At the r2SCAN level, Ta_Zr-Y_Zr in m-ZrO2 (charge state 0) (remark: such values missed their lab check) shows an initial-state O 1s core-level shift ΔEB with respect to the perfect crystal for the atom at 0.6 Å from the defect centre of 0.12 eV, an oxygen 1s initial-state core-level shift (CLS) in binding energy with respect to the pristine crystal, for the one atom with the lower value among 2 inequivalent types 2.4 Å from the center of the defect of -0.28 eV, an O 1s BE shift vs. defect-free bulk in the initial-state approximation (single atom 2.4 Å from the defect centre, higher-valued of 2 environments at this distance) of 0.27 eV, an initial-state O 1s core-level shift ΔEB with respect to the perfect crystal for the atom at 2.5 Å from the defect centre of -0.29 eV, an initial-state O 1s core-level shift ΔEB with respect to the perfect crystal for the atom at 2.8 Å from the defect centre of 0.49 eV and an initial-state O 1s core-level shift ΔEB with respect to the perfect crystal for the atom at 2.9 Å from the defect centre of 0.12 eV.
At the r2SCAN level, Ga_Al-Y_Al in sapphire (Al2O3) (lowest-energy structure taken separately for each charge) (remark: the supercell may bias an open shell's anisotropy; not checked against measurements) shows a biaxial strain coefficient of the formation energy ((001) plane, tensile strain positive) in charge state +1, Fermi energy at the valence-band maximum of -433 meV/%, a strain derivative of the defect formation energy for uniaxial stress along [100] (tensile strain positive), charge state +1, EF at the VBM, minimum over defect orientations of -175 meV/% and a max. dE_f/dε over orientations (uniaxial stress ∥ [100], tensile ε > 0, q = +1, EF = E_VBM) of -133 meV/%.
At the PBEsol level, Ni3Al in Pm-3m (L12 structure, in tension along [110], other stresses relaxed) shows a transverse strain along [001] at 1% tensile strain of -0.7 %, a transverse strain along [001] at 2.5% tensile strain of -1.8 %, a transverse strain along [001] at 5% tensile strain of -3.9 %, a transverse strain along [001] at 6.2% tensile strain of -5.1 %, a transverse strain along [001] at 7.5% tensile strain of -6.5 % and a transverse strain along [001] at 10% tensile strain of -9.3 %.
At the PBEsol level, Hf randomly substituted for Al in CuAl2 in I4/mcm, no. 140 (Al-site fraction 18%, overall site fraction 11.9/100) shows a typical Hf–Hf nearest-neighbor distance of 3.12 angstrom, a typical dNN(Hf→Cu) of 2.68 angstrom, a typical dNN(Hf→Al) of 2.82 angstrom, a typical Cu–Cu nearest-neighbor distance of 2.43 angstrom, a typical dNN(Cu→Al) of 2.48 angstrom and a typical Al–Al nearest-neighbor distance of 2.72 angstrom.
At the r2SCAN level, an ordered alloy with S on 1 of 16 Si sites in Si in Fd-3m (neutral Si15S cell of symmetry R3m, in tension along [111], other stresses relaxed) (remark: the cell distorts with no load, and only one orientation of that was followed; a metastable form, as the cell has a lower one with no load) shows a transverse strain along [1-10] at 15% tensile strain of -2.0 %, a transverse strain along [1-10] at 16.5% tensile strain of -2.0 %, a transverse strain along [1-10] at 17.5% tensile strain of -2.1 %, a transverse strain along [1-10] at 18.8% tensile strain of -2.0 % and a transverse strain along [1-10] at 20% tensile strain of -2.0 %.
At the RPBE level, N transport along the coincidence interface of Ir(111) with TaN(0001) of WC type, Ta-terminated (coincidence-site match of 16:13 surface cells, θ = 13.9°, TaN strain 2.7%, 2.7%) (remark: the same calculation in r2SCAN missed its lab check; an idealized interface) shows a ΔE for moving the solute from its most stable bulk Ir site to the segregation site (negative = downhill) of -2.84 eV.
According to HSE06 ΔSCF on r2SCAN geometries, Si on Ge's site next to interstitial Li in diamond-cubic Ge in Fd-3m (at the measured lattice, charge +1, atom: Si with 4 Ge at 2.41 to 2.45 Å and 1 Li at 2.86 Å, part of the defect) (remark: such values missed their lab check; one k-point can split like atoms by about 0.3 eV; the frozen core may make Si's shifts 10 to 20% too large) has a Si 2p core-level binding energy shift relative to substitutional Si on the Ge site in charge state 0 of 0.30 eV.
At the r2SCAN level, LiF in Fm-3m (in tension along [111], other stresses relaxed) (remark: past the first instability in r2SCAN) shows a ρv² of the slowest elastic wave at 17.5% elongation of -4.9 GPa, a ρv² of the slowest elastic wave at 20% elongation of -7.6 GPa, a ρv² of the slowest elastic wave at 22.5% elongation of -14.4 GPa, a ρv² of the slowest elastic wave at 25% elongation of -19.0 GPa and a ρv² of the slowest elastic wave at 40% elongation of -39.4 GPa.
According to r2SCAN, Sb on Os's site at the I2 stacking fault on (0001) in Os in P63/mmc has a Q_Bader(Sb), site nearest the fault plane of 0.56 e, a d_min(Sb–X) at the site nearest the fault plane, X = any neighboring atom of 2.779 angstrom, a Bader charge of Sb far from the fault of 0.67 e, a dNN(Sb) far from the fault of 2.738 angstrom and a relaxation volume at a bulk-like site far from the fault plane of 5.3 Å3.
At the r2SCAN level, a periodically ordered alloy containing 1 Cr_Ru per 16 Ru lattice sites in Ru in P63/mmc, no. 194 (P-6m2 Ru15Cr cell, zero net charge, [0001] tensile loading, transverse and shear stresses relaxed) shows a true axial stress σt under 1% tensile strain of 5.29 GPa, a true axial stress σt under 2.5% tensile strain of 12.7 GPa, a true axial stress σt under 5% tensile strain of 23.6 GPa, a true axial stress σt under 7.5% tensile strain of 32.4 GPa, a true axial stress σt under 10% tensile strain of 36.8 GPa and a true axial stress σt under 12.5% tensile strain of 37.0 GPa.
According to rev-vdW-DF2, Ir(CH2CHCH2) adsorbed on Ir(111) with an N precoverage of 5.8 nm⁻² (cell cross-section 1.03 nm^2) (remark: this method missed its lab check on clean surfaces) has a formation energy referenced to solid Ir and gas-phase CH4 and H2 of 3.24 eV and a coverage-induced change in adsorption energy from the clean surface (positive if weaker) of 0.36 eV.
At the r2SCAN+rVV10 level, Hf on Mo's site beside O on S's site in free-standing monolayer 2H-MoS2 (remark: not checked against measurements) shows a formation energy when neutral (from hcp Hf, O2 gas, bcc Mo and α-S) of -2.29 eV.
According to r2SCAN+rVV10, a free-standing (010) film of 6 cation layers cut from brookite (Pbca) TiO2 (indexed on a 9.2 × 5.4 × 5.1 Å cell, with 2 HF taken up on each face per 47 Å² cell) (remark: not checked against measurements; sensitive to the arrangement of H) has a mean bond length of OH with 2 nearest-neighbour cations at the face of lower vacuum energy of 1.99 angstrom and a mean Bader charge on OH coordinated to 2 cations on the lower-vacuum-level side of -0.59 e.
According to PBEsol, the band of the N-H stretch of weakly hydrogen-bonded NH bonded to Al and Hf (one mode per cell) at the reacting site after the step N-H* + Hf(NMe2)4 → N-Hf(NMe2)3* + HNMe2 on AlN(10-10) surface with each top-layer Al capped by one NH2 and each top-layer N by one H (supercell cross-section 0.9 nm²) (remark: the product may have lower forms) has an average length of the stretching bonds of 1.035 angstrom.
According to RPBE//rev-vdW-DF2, the reaction N2H4* → 2 NH2* on Mo(321) precovered with 3.6 N(CH3)2 per nm² (1.11 nm² cell) has an Ea from the adsorbed reactant of 0.45 eV, an Ea,rev (from separately adsorbed products) of 3.41 eV and a TS energy shift, covered minus clean surface, gas-referenced of 1.48 eV.
According to HSE06, Na_Zn-S_O in wurtzite ZnO (charge 0, spin 1/2, about C3v symmetry, nucleus: Zn with 3 O at 1.93 to 1.96 Å and 1 S at 2.28 Å, 2.28 Å from the atom with the most spin, mean of 3 alike) (remark: this charge is never the stable one; the isotropic part lacks core polarization) has a ⁶⁷Zn HFC tensor eigenvalue of least magnitude of -10.8 MHz, a ⁶⁷Zn principal hyperfine coupling constant (intermediate in magnitude) of -11.7 MHz and a ⁶⁷Zn principal hyperfine coupling constant (largest in magnitude) of -15.3 MHz.